{"compound": "anatase polymorph of TiO₂ with 1 In and 1 P incorporated substitutionally at Ti sites for every 8 formula units", "system": "minimum-energy configuration among those tried, stress σ = 0, SG Cm, ideal anatase axes a ≤ b", "method": "PBEsol on r²SCAN+rVV10 geometries", "remark": "not checked against measurements", "mean Born effective charge of P along a [e]": 3.85, "mean Born effective charge of P along b [e]": 5.30, "mean Born effective charge of P along c [e]": 4.65, "mean Born effective charge of O along a [e]": -3.01, "mean Born effective charge of O along b [e]": -2.75, "mean Born effective charge of O along c [e]": -2.35}
{"compound": "anatase polymorph of TiO₂ with 1 La and 1 P incorporated substitutionally at Ti sites for every 8 formula units", "system": "most stable arrangement identified, P1 cell fully relaxed at 0 GPa, ideal anatase axis convention with a ≤ b", "method": "PBEsol on r²SCAN+rVV10 geometries", "remark": "not checked against measurements; the anatase cell is probably only metastable; the anatase cell is partly reconstructed", "mean Born effective charge of P along a [e]": 3.95, "mean Born effective charge of P along b [e]": 3.20, "mean Born effective charge of P along c [e]": 4.38, "mean Born effective charge of O along a [e]": -2.79, "mean Born effective charge of O along b [e]": -2.35, "mean Born effective charge of O along c [e]": -2.35}